Mg3RuC4 (space group Immm)
functional: DFT (PBEsol)
a-axis lattice constant: 3.409 Å
b: 4.453 Å
length of lattice vector c: 11.64 Å
theoretical density: 4.174 g/cc
mean nearest-neighbour (NN) spacing: 1.809 Å
shortest interatomic distance: 1.348 Å

Hf2SSe2Te (space group P3m1)
functional: vdW-DF-cx
remark: doubtful
electronic density of states near the Fermi level (within about 0.4 eV): 0.140 states/eV per atom

Cu3Au-type Ni3Pt, neutral C interstitial defect, supercell size: 32 atoms
functional: DFT (PBE)
electronic density of states near the Fermi level (within about 0.4 eV): 1.454 states/eV per atom
spin polarization near the Fermi level: -46.17 %
net spin magnetic moment per cell: 15.56 μB
maximum site-projected spin moment: 0.686 μB

ordered AlP0.25As0.75 (space group Cm)
functional: MACE-MPA-0 (machine-learned potential)
average volume per atom: 22.7 Å³ per atom